Calculated properties

Formula  System  Theory  Remark  A<sub>iso</sub>(¹⁹⁷Au) [MHz]  ¹⁹⁷Au anisotropic hyperfine coupling b (A<sub>∥</sub> = a + 2b) [MHz]
Si  pair made of Fe in an interstitial position and an Au substitutional, charge 0, spin 3/2, about Cs symmetry, nucleus: Au with 4 Si at 2.33 to 2.47 Å and 1 Fe at 2.56 Å, part of the defect, 2.56 Å from the atom with the most spin  r2SCAN on HSE06 geometries  transition-metal guests' couplings missed their lab check  10.3  2.24